We ran r²SCAN+rVV10 on a surface Ge atom (bonded to 3 Ge, and to Cl of the adsorbate; 0.5 Å below the adsorbate-free surface's top heavy atom) beside reacted SiH3Cl (split into SiH3 (on Ge) and Cl (on Ge)) on unpassivated germanium (100) in the p(2×2) tilted-dimer structure (coverage 0.78 per nm²) (remark: other products may be lower) and found that its shortest bond length Ge-Ge is 2.46 Å, its longest bond length Ge-Ge is 2.51 Å and its bond length Ge-Cl (to the adsorbate) is 2.20 Å.